CaMgGe [P4/nmm], As substituting for Ge (AsGe), 1 in 8; r²SCAN; lattice constant a 4.392 Å; unit cell dimension c 7.315 Å; average distance from the dopant site to its 9 nearest neighbors 3.042 Å; volume change per atom -0.304 %
Fe2Nb2O7(110) slab [C2/m], 10.0 Å film; GGA-PBEsol; maximum local spin moment 3.359 μ_B
CoNi2Au3Sn6 [C2/m]; GGA-PBEsol; calculated energy band gap 0.0 eV
Pd4Bi3 [I4/mmm]; MACE-MPA-0 (machine-learned potential); incompressibility 93 GPa